Computed values

According to LDA, Ag2AuSn (No. 156) (remark: doubtful) has a density of states N(E) averaged over approximately EF ± 0.4 eV of 0.297 states/eV per atom.
According to SCAN, CrNbO4 (No. 119) has a density of states N(E) averaged over approximately EF ± 0.4 eV of 0.032 states/eV per atom, an electron spin polarization in an energy window around EF of 81.90 % and a largest local spin magnetic moment μ_spin of 2.821 Bohr magnetons.
At the LDA level, V_{Cu} (q = 0) in SrCu2Ge2 (No. 139) (25-atom supercell) shows a density of states N(E) averaged over approximately EF ± 0.4 eV of 0.364 states/eV per atom.
According to PBEsol, Ti substituting for Lu in LuPd3 (Pm-3m) (12.5% Ti) (remark: doubtful) has a density of states N(E) averaged over approximately EF ± 0.4 eV of 0.447 states/eV per atom.
According to PBE, ordered Hf0.5Zr0.5Si2 (No. 51) has a density of states N(E) averaged over approximately EF ± 0.4 eV of 0.253 states/eV per atom.
At the r2SCAN level, V_{Hg} (q = 0) in Li4Na2HgPb (No. 123) (32-atom supercell) shows a density of states N(E) averaged over approximately EF ± 0.4 eV of 0.372 states/eV per atom.
According to PBE+D3(BJ), TiPtSe2Te2 (No. 156) has a density of states N(E) averaged over approximately EF ± 0.4 eV of 0.411 states/eV per atom.
At the r2SCAN level, AgAl6 (C2/m) shows a density of states N(E) averaged over approximately EF ± 0.4 eV of 0.367 states/eV per atom.
At the PBE level, Al_{Ni} in rock-salt NiO (25% Al substitution) (remark: not the ground state) shows a density of states N(E) averaged over approximately EF ± 0.4 eV of 0.429 states/eV per atom and an electron spin polarization in an energy window around EF of -69.62 %.
At the PBEsol level, V_{Ni} (q = 0) (site 2 of 4) in ordered Ni2Ge0.5Si0.5 (No. 31) (24-atom supercell) (remark: doubtful: the average over energy may be far from the value at the Fermi level itself, and can even change the other way) shows a density of states N(E) averaged over approximately EF ± 0.4 eV of 0.440 states/eV per atom.
At the r²SCAN+D3(BJ) level, Nb2Mo4IrPt (No. 6) shows a density of states N(E) averaged over approximately EF ± 0.4 eV of 0.991 states/eV per atom.
According to PBE, YSi2 (P6/mmm) has a density of states N(E) averaged over approximately EF ± 0.4 eV of 0.535 states/eV per atom.
According to LDA, Bi_{Sn} in ordered Sn0.5Ge0.5Te (No. 31) (25% Bi substitution) has a density of states N(E) averaged over approximately EF ± 0.4 eV of 0.215 states/eV per atom.
According to PBEsol, Ag_{Au} (site 1 of 3) in AuCuSn2 (No. 146) (1/6 substitution) has a density of states N(E) averaged over approximately EF ± 0.4 eV of 0.339 states/eV per atom.
At the PBEsol level, LaIrSi3 (No. 107) shows a density of states N(E) averaged over approximately EF ± 0.4 eV of 0.314 states/eV per atom.
According to PBE, TiMoRh3Co3 (No. 99) has a density of states N(E) averaged over approximately EF ± 0.4 eV of 0.884 states/eV per atom.